Experiment gives Ca2P2O7 (beta, P41) a formation enthalpy of -3338.8 kJ/mol (298 K).
Q: What does MACE-MPA-0 (machine-learned potential) give for Ca2P2O7 in C2/m?
A: The E$_{form}$ is -2.93 eV atom⁻¹.

Q: What does optB86b-vdW give for BiZrZn in P4/nmm?
A: The electronic DOS in a window of about ±0.4 eV centered on the Fermi energy is 0.495 states/eV per atom.

Q: What does MS-B86bl give for Zn$_{4}$AuCu$_{3}$ in P4/mmm?
A: The electronic DOS in a window of about ±0.2 eV centered on the Fermi energy is 0.249 states/eV per atom.

Task: estimate the OFR2 result for IrZr$_{2}$ in I4/mcm.
Answer: electronic DOS in a window of about ±0.2 eV centered on the Fermi energy 1.125 states/eV per atom